[LAK ΔSCF on r²SCAN geometries] amorphous InGaZnO4 quenched at 270 K/ps, O atom (neighbours Zn at 1.99 Å (which has 3 O), Ga at 1.99 Å (5 O), Ga at 2.05 Å (5 O), In at 2.20 Å (6 O); 2.74 Å from the defect) at an O vacancy (charge 0; the missing O was bonded to 1 Ga and 2 Zn; nearest metals Ga at 1.5 Å, Zn at 1.7 Å, Zn at 1.9 Å, Ga at 2.7 Å and Ga at 2.7 Å) (remark: not checked against measurements; a learned potential made the glass; includes a lasting rearrangement of the glass): core-level O 1s binding-energy shift (relative to its element's mean in the defect-free film) = 0.46 eV
[PBEsol ΔSCF on r²SCAN geometries] monoclinic gallium oxide, Zn incorporated on the Ga sublattice, charge -1, on the Ga site with 6 O at 1.94 to 2.07 Å, atom: O with 2 Ga at 1.81 to 1.90 Å and 1 Zn at 2.03 Å, 2.0 Å from the defect (remark: such values missed their lab check): core-level O 1s binding-energy shift (relative to the same site in the perfect crystal) = -0.80 eV, core-level O 1s binding-energy shift (relative to the mean over O's sites in the perfect crystal) = -1.02 eV
[HSE06 ΔSCF] amorphous Y2O3 on amorphous SiO2, O atom (bonded to 2 Si at 1.64 Å and 1 Y at 2.52 Å; 1.3 Å into the amorphous SiO2 from the interface) in a stack (remark: atoms' shifts narrowly missed their lab check; one small model of the interface; includes this model's interface dipole): core-level O 1s binding-energy shift (relative to the mean line inside the amorphous Y2O3) = 3.72 eV
[LAK ΔSCF on r²SCAN geometries] amorphous In-Zn-O with In:Zn = 1:3, O atom (neighbours Zn at 1.88 Å (which has 3 O), Zn at 2.05 Å (4 O), Zn at 2.06 Å (4 O), In at 2.19 Å (6 O); 3.36 Å from the defect) at an O vacancy holding one H (charge +1; as H on metal; the missing O was bonded to 1 In and 3 Zn; nearest metals Zn at 1.9 Å, Zn at 1.9 Å, Zn at 2.5 Å, In at 2.7 Å and In at 3.3 Å) (remark: not checked against measurements; a learned potential made the glass; the structure isn't a minimum in HSE06; without the cell's charged background, about 0.2 eV higher per unit of positive charge): core-level O 1s binding-energy shift (relative to its element's mean in the defect-free film) = 0.58 eV
[HSE06 ΔSCF on r²SCAN+rVV10 geometries] (101) face of alpha-cristobalite SiO2 carrying 4.9 hydroxyls per square nanometre as single silanols, O atom (in C6H18HfN3OZn; bonded to Hf and Zn; accepting an H bond from O) of the adsorbed product of the step Zn-O-H* + Hf(NMe2)4 → Zn-O-Hf(NMe2)3* + HNMe2 (earlier: ZnMe2 binds at O-H and loses Me as CH4, then H2O replaces the grafted group's Me with OH, releasing CH4), adsorbed at a surface density of 0.61 × 10¹⁴ per cm² (remark: not checked against measurements; the product may have lower forms): core-level O 1s binding-energy shift (relative to O bonded to 2 H in gaseous H2O) = -4.41 eV
[LAK ΔSCF on r²SCAN geometries] a-Al2O3 between two TiN(001) contacts (5.2 extra O/nm²), O atom (bonded to 1 Al at 1.81 Å and 2 Ti at 1.88 to 1.97 Å; 3.0 Å from the defect's centre; 1.8 Å into the amorphous Al2O3 from the electrode's outer plane) at interstitial O (2.1 Å into the amorphous Al2O3 from the electrode's outer plane) in a stack (remark: atoms' shifts narrowly missed their lab check; one small model of the interface; the stack has a lower, rebuilt form; includes a wider rearrangement of the stack; atoms move off their sites): core-level O 1s binding-energy shift (relative to the same atom without the defect) = 0.69 eV
[LAK ΔSCF on r²SCAN geometries] amorphous In-Ga-Zn-O (In:Ga:Zn = 1:1:2), O atom (neighbours Ga at 1.80 Å (which has 4 O), Zn at 1.96 Å (4 O), Zn at 1.96 Å (4 O)), sample 2, generated by quenching, no defect introduced (remark: not checked against measurements; a learned potential made the glass): core-level O 1s binding-energy shift (relative to its element's mean in the defect-free film) = -0.03 eV
[PBEsol ΔSCF on r²SCAN geometries] bixbyite indium oxide [Ia-3], vacant In site, charge -3, on the In site with 6 O at 2.18 Å, atom: O with 3 In at 2.04 to 2.13 Å, 2.5 Å from the defect (remark: such values missed their lab check): core-level O 1s binding-energy shift (relative to the perfect crystal) = -1.70 eV
[PBEsol ΔSCF on HSE06 geometries] all-amorphous HfO2-on-Al2O3 stack, O atom (bonded to 3 Hf at 2.06 to 2.15 Å; 0.7 Å into the amorphous HfO2 from the interface) in a stack (remark: atoms' shifts narrowly missed their lab check; one small model of the interface): core-level O 1s binding-energy shift (relative to the mean line inside the amorphous HfO2) = 0.05 eV, initial-state part of the O 1s shift (relative to the mean line inside the amorphous HfO2) = 0.02 eV, final-state (screening) part of the O 1s shift (relative to the mean line inside the amorphous HfO2) = 0.03 eV
[PBEsol ΔSCF on r²SCAN+rVV10 geometries] H-covered Ru(0001) (θ = 1 ML, fcc sites), O atom (in C9H24NO3Si, which has no bond to the surface; bonded to C and Si; one of 3 alike) of reacted (3-aminopropyl)triethoxysilane (turned into C9H24NO3Si (with H from the slab, with no bond to the surface)), adsorbed at a surface density of 0.63 × 10¹⁴ per cm² (remark: not checked against measurements; other products may be lower; the hole is probably overscreened in this small cell): core-level O 1s binding-energy shift (relative to O bonded to C and Si in gaseous APTES, after adding the adsorbate-free surface's work function) = 1.02 eV
[PBEsol ΔSCF on HSE06 geometries] SiO2 on Si(001) under 1.5% biaxial tension, O atom (bonded to 2 Si at 1.63 to 1.64 Å with an angle of 133°; 2.5 Å from the defect's centre; 2.8 Å into the amorphous SiO2 from the interface) at an O vacancy (charge 0; 2.6 Å into the amorphous SiO2 from the interface) in a stack (remark: atoms' shifts narrowly missed their lab check; one small model of the interface): core-level O 1s binding-energy shift (relative to the same atom without the defect) = -0.32 eV, initial-state part of the O 1s shift (relative to the same atom without the defect) = -0.07 eV, final-state (screening) part of the O 1s shift (relative to the same atom without the defect) = -0.25 eV
[r²SCAN ΔSCF] amorphous In-Ga-Zn-O (In:Ga:Zn = 4:2:3), O atom (neighbours Zn at 2.04 Å (which has 4 O), In at 2.16 Å (5 O), In at 2.25 Å (5 O), In at 2.27 Å (6 O); 2.88 Å from the defect) at an O vacancy (charge 0; the missing O was bonded to 2 In and 2 Ga; nearest metals Ga at 1.5 Å, Ga at 1.9 Å, In at 2.4 Å, In at 2.5 Å and Zn at 3.5 Å) (remark: not checked against measurements; a learned potential made the glass; it may ionize in a larger cell): core-level O 1s binding-energy shift (relative to its element's mean in the defect-free film) = -0.13 eV
[r²SCAN ΔSCF] amorphous In-Ga-Zn-O (In:Ga:Zn = 2:2:1), O atom (neighbours Ga at 1.86 Å (which has 5 O), Ga at 1.88 Å (4 O), Zn at 2.13 Å (5 O)), sample 2, generated by quenching, no defect introduced (remark: not checked against measurements; a learned potential made the glass): core-level O 1s binding-energy shift (relative to its element's mean in the defect-free film) = -0.60 eV
[PBEsol ΔSCF on r²SCAN geometries] monoclinic HfO2 [P21/c], In on Hf's site next to a vacancy of O, charge +1, on the O site with 3 Hf at 2.04 to 2.14 Å, atom: O with 2 Hf at 2.00 to 2.11 Å and 1 In at 2.15 Å, 2.2 Å from the defect (remark: such values missed their lab check): core-level O 1s binding-energy shift (relative to the same site in the perfect crystal) = 0.27 eV, core-level O 1s binding-energy shift (relative to the mean over O's sites in the perfect crystal) = 0.03 eV
[LAK ΔSCF on r²SCAN geometries] amorphous In-Ga-Zn oxide (In:Ga:Zn = 1:3:6), O atom (neighbours Zn at 1.91 Å (which has 4 O), Zn at 1.92 Å (4 O), Zn at 2.02 Å (4 O), Zn at 2.16 Å (4 O); 2.51 Å from the defect) at an O vacancy holding two H (charge 0; as two H on metals; the missing O was bonded to 1 Ga and 3 Zn; nearest metals Ga at 1.9 Å, Zn at 2.0 Å, Zn at 2.0 Å, Zn at 2.3 Å and Ga at 3.4 Å) (remark: not checked against measurements; a learned potential made the glass): core-level O 1s binding-energy shift (relative to its element's mean in the defect-free film) = -0.62 eV
[PBEsol ΔSCF on r²SCAN geometries] sinoite (disilicon dinitride oxide), O-on-N antisite defect next to a vacant N site, charge 0, atom: O with 2 Si at 1.64 to 1.66 Å, part of the defect (remark: such values missed their lab check): core-level O 1s binding-energy shift (relative to the perfect crystal) = 0.37 eV
[PBEsol ΔSCF on r²SCAN geometries] O-enriched TiN(001)/monoclinic HfO2(010)/TiN(001) heterostructure (O excess of 3.7 nm⁻²), O atom (bonded to 1 Al at 1.87 Å, 2 Hf at 2.08 to 2.56 Å and 1 Ti at 2.08 Å; bonded to the added Al; 2.0 Å into the monoclinic HfO2(010) from the electrode's outer plane) at Al on N's site (2.4 Å into the monoclinic HfO2(010) from the electrode's outer plane) in a stack (remark: atoms' shifts narrowly missed their lab check; one small model of the interface; includes a wider rearrangement of the stack; atoms move off their sites; the shift's zero is unsure by a few tenths of an eV): core-level O 1s binding-energy shift (relative to the mean line 3 to 5.5 Å from the metal in the monoclinic HfO2(010) without the defect) = 0.26 eV, initial-state part of the O 1s shift (relative to the mean line 3 to 5.5 Å from the metal in the monoclinic HfO2(010) without the defect) = 0.53 eV, final-state (screening) part of the O 1s shift (relative to the mean line 3 to 5.5 Å from the metal in the monoclinic HfO2(010) without the defect) = -0.27 eV
[r²SCAN ΔSCF on HSE06 geometries] Si(001)/SiO2/Al2O3 stack, O atom (bonded to 4 Al at 1.77 to 2.02 Å; 2.7 Å into the amorphous Al2O3 from the SiO2/Al2O3 interface nearest the channel's lower face) in a stack (remark: atoms' shifts narrowly missed their lab check; one small model of the interface; includes this model's interface dipole): core-level O 1s binding-energy shift (relative to the mean line inside the amorphous SiO2 on the channel's upper face) = -0.34 eV
[r²SCAN ΔSCF on HSE06 geometries] relaxed Si0.5Ge0.5(001) capped with SiO2, O atom (bonded to 2 Si at 1.60 to 1.63 Å with an angle of 135°; 3.4 Å from the defect's centre; 1.6 Å into the amorphous SiO2 from the interface) at a Ge dangling bond (backed by two Si and one Ge) (charge 0; spin moment 1 μB; 0.5 Å into the Si0.5Ge0.5 from the interface) in a stack (remark: atoms' shifts narrowly missed their lab check; one small model of the interface; the alloy is an ordered stand-in; the mean of any spin-split line): core-level O 1s binding-energy shift (relative to the mean line inside the amorphous SiO2 without the defect) = -0.83 eV
[HSE06 ΔSCF on r²SCAN geometries] amorphous In-Ga-Zn oxide (In:Ga:Zn = 1:3:2), O atom (neighbours Ga at 1.79 Å (which has 4 O), Zn at 1.87 Å (5 O), In at 2.12 Å (4 O); 3.97 Å from the defect) at an O vacancy holding one H (charge -1; as H on metal; the missing O was bonded to 1 In and 3 Ga; nearest metals Ga at 1.8 Å, Ga at 2.2 Å, In at 2.2 Å, Ga at 2.4 Å and Ga at 3.0 Å) (remark: not checked against measurements; a learned potential made the glass; metals trap two of the electrons, and in HSE06 such forms are almost never as stable as charge +1; includes a lasting rearrangement of the glass; without the cell's charged background, about 0.2 eV higher per unit of positive charge): core-level O 1s binding-energy shift (relative to its element's mean in the defect-free film) = -0.76 eV
[r²SCAN ΔSCF on HSE06 geometries] amorphous Al2O3 on amorphous InGaZnO4, O atom (bonded to 3 Al at 1.78 to 1.83 Å; 5.3 Å into the amorphous Al2O3 from the interface) in a stack (remark: atoms' shifts narrowly missed their lab check; one small model of the interface; the band offset between the layers probably has the wrong sign): core-level O 1s binding-energy shift (relative to the mean line inside the amorphous InGaZnO4) = 0.61 eV
[r²SCAN ΔSCF] zircon-type ZrSiO4, F incorporated on the O sublattice, charge +1, atom: O with 1 Si at 1.59 Å and 2 Zr at 2.19 to 2.27 Å, 2.4 Å from the defect (remark: such values missed their lab check): core-level O 1s binding-energy shift (relative to the perfect crystal) = 0.82 eV, initial-state part of the O 1s shift (relative to the perfect crystal) = 0.68 eV, final-state (screening) part of the O 1s shift (relative to the perfect crystal) = 0.14 eV
[r²SCAN ΔSCF] amorphous Ga-Zn-O with Ga:Zn = 5:1, O atom (neighbours Ga at 1.90 Å (which has 4 O), Ga at 1.95 Å (5 O), Ga at 2.01 Å (5 O), Zn at 2.03 Å (5 O)), sample 1, generated by quenching, no defect introduced (remark: not checked against measurements; a learned potential made the glass): core-level O 1s binding-energy shift (relative to its element's mean in the defect-free film) = 0.36 eV
[r²SCAN ΔSCF] amorphous In-Ga-Zn-O (In:Ga:Zn = 2:3:1), O atom (neighbours Ga at 1.79 Å (which has 4 O), Ga at 2.00 Å (5 O), In at 2.13 Å (5 O); 2.48 Å from the defect) at interstitial H (charge -1; as H on metal; nearest metals Ga at 1.8 Å, In at 2.0 Å, Ga at 2.8 Å, Ga at 3.0 Å and Ga at 3.2 Å) (remark: not checked against measurements; a learned potential made the glass; usually not the lowest form at this charge; without the cell's charged background, about 0.2 eV higher per unit of positive charge): core-level O 1s binding-energy shift (relative to its element's mean in the defect-free film) = -0.47 eV
[r²SCAN ΔSCF] amorphous In-Zn-O with In:Zn = 1:1, O atom (of a hydroxyl; neighbours Zn at 1.96 Å (which has 4 O), Zn at 2.03 Å (5 O), Zn at 2.04 Å (4 O); H at 1.031 Å; 1.03 Å from the defect) at interstitial H (charge -1; as a hydroxyl; nearest metals Zn at 2.5 Å, Zn at 2.6 Å, Zn at 2.7 Å, In at 2.8 Å and Zn at 3.0 Å) (remark: a learned potential made the glass; it may ionize in a larger cell; metals trap two of the electrons, and in HSE06 such forms are almost never as stable as charge +1; includes a lasting rearrangement of the glass; without the cell's charged background, about 0.2 eV higher per unit of positive charge): core-level O 1s binding-energy shift (relative to its element's mean in the defect-free film) = 0.92 eV
[r²SCAN ΔSCF on r²SCAN+rVV10 geometries] pristine Ir(111), O atom (bonded to C, and to Ir of the surface) of intact adsorbed CF3COOH, adsorbed at a surface density of 0.98 × 10¹⁴ per cm² (remark: not checked against measurements): core-level O 1s binding-energy shift (relative to O bonded to C in gaseous CF3COOH, after adding the adsorbate-free surface's work function) = -3.66 eV, initial-state part of the O 1s shift (relative to O bonded to C in gaseous CF3COOH, after adding the adsorbate-free surface's work function) = 0.38 eV, final-state (screening) part of the O 1s shift (relative to O bonded to C in gaseous CF3COOH, after adding the adsorbate-free surface's work function) = -4.04 eV
[HSE06 ΔSCF on r²SCAN geometries] monoclinic zirconia [P21/c], Ge incorporated on the Zr sublattice next to F at an interstitial site, charge -3, atom: O with 1 Ge at 1.94 Å, 2 Zr at 2.07 to 2.12 Å and 1 F at 2.47 Å, 1.9 Å from the defect (remark: such values missed their lab check): core-level O 1s binding-energy shift (relative to the same site in the perfect crystal) = -0.72 eV, core-level O 1s binding-energy shift (relative to the mean over O's sites in the perfect crystal) = -0.97 eV
[PBEsol ΔSCF on r²SCAN+rVV10 geometries] bare NiAl(110), O atom (bonded to H and C, and to Al of the surface; donating an H bond to O) of intact adsorbed hexafluoroacetylacetone (enol), coverage 1.08 per nm² (remark: not checked against measurements): core-level O 1s binding-energy shift (relative to O bonded to H and C in gaseous Hhfac, after adding the adsorbate-free surface's work function) = -2.36 eV
[RPBE ΔSCF on r²SCAN+rVV10 geometries] bare TiN(100), O atom (bonded to Ti of the surface; one of 3 alike) of reacted O3 (split into 3 × O (on Ti)), coverage 0.86 per nm² (remark: not checked against measurements; other products may be lower): core-level O 1s binding-energy shift (relative to O bonded to O in gaseous O3, after adding the adsorbate-free surface's work function) = -10.23 eV
[RPBE ΔSCF on r²SCAN+rVV10 geometries] pristine Cu(111), O atom (bonded to Mo) of intact adsorbed MoO2Cl2, adsorbed at a surface density of 1.14 × 10¹⁴ per cm² (remark: not checked against measurements; partly dissociated, with a bond stretched by over 18%; at best metastable, as a reacted form is lower): core-level O 1s binding-energy shift (relative to O bonded to Mo in gaseous MoO2Cl2, after adding the adsorbate-free surface's work function) = -3.78 eV
[PBEsol ΔSCF on HSE06 geometries] Si(001) with an overlayer of Si2N2O, O atom (bonded to 2 Si at 1.60 to 1.62 Å with an angle of 116°; 2.6 Å from the defect's centre; 4.1 Å into the amorphous Si2N2O from the interface) at a Si dangling bond (backed by two N and one O) with added OH (charge 0; 3.9 Å into the amorphous Si2N2O from the interface) in a stack (remark: atoms' shifts narrowly missed their lab check; one small model of the interface): core-level O 1s binding-energy shift (relative to the mean line inside the amorphous Si2N2O without the defect) = 0.73 eV, initial-state part of the O 1s shift (relative to the mean line inside the amorphous Si2N2O without the defect) = 0.61 eV, final-state (screening) part of the O 1s shift (relative to the mean line inside the amorphous Si2N2O without the defect) = 0.12 eV
[RPBE ΔSCF on r²SCAN+rVV10 geometries] pristine Al(111), O atom (in C8H10O2Ru; bonded to C; one of 2 alike) of the adsorbed product of the step Ru(dmbd)(CO)3 → Ru(dmbd)(CO)2* + CO* (dmbd = 2,3-dimethylbutadiene), adsorbed at a surface density of 0.91 × 10¹⁴ per cm² (remark: not checked against measurements; the product may have lower forms): core-level O 1s binding-energy shift (relative to O bonded to C in gaseous Ru(dmbd)(CO)3, after adding the adsorbate-free surface's work function) = -2.28 eV